Calculated properties

We ran LDA on a neutral Al vacancy (site 4 of 4) in Ga4Al4As7Sb [Cm] (32-atom cell) (remark: doubtful) and found that its net spin magnetization integrated over the cell is 0.222 Bohr magnetons and its max. atomic spin moment ms is 0.043 Bohr magnetons.